DFT results

PBE+D3(BJ) run on SnNb2S6 (space group C2/m, no. 12) finished: formation energy from the elements = -0.9 eV per atom
PBE+D3(BJ) run on Na6SO5 (space group P3, no. 143) (remark: doubtful: it includes the strain energy of another functional's geometry) finished: formation energy from the elements = -1.1 eV per atom
PBE run on Sn2GeSiC2N8 (space group Pm) finished: formation energy from the elements = 0.4 eV per atom
PBE run on AgInSn (space group Cm, no. 8) finished: formation energy from the elements = 0.1 eV per atom
PBE run on r-TiAl2 (remark: doubtful: it includes the strain energy of another functional's geometry) finished: formation energy from the elements = -0.4 eV per atom
PET-OMAD-S (machine-learned potential) run on Mg2Zn4S3Te3 (space group Cm, no. 8) finished: formation energy from the elements = -0.7 eV per atom
SevenNet-l3i5+D3(BJ) (machine-learned potential) run on Sn3ZnO4 (space group Pmm2, no. 25) finished: formation energy from the elements = -1.3 eV per atom
LDA run on WMoO6 (space group Pm), sheet, 1 layer (remark: doubtful: it includes the strain energy of another functional's geometry) finished: formation energy from the elements = -2.3 eV per atom